When Pt2NiGe3 in No. 160 is calculated with PBEsol, the formation energy is -0.3 eV/atom.
When TiSSe in Cm is calculated with optB88-vdW (remark: doubtful: it includes the strain energy of another functional's geometry), the formation energy is -1.3 eV/atom.
We ran SevenNet-0+D3(BJ) (machine-learned potential) on C26H10N4Se4 in No. 2 and found that its formation energy is 0.2 eV/atom.
When In2AlP2Sb in No. 164 is calculated with r²SCAN, the formation energy is -0.1 eV/atom.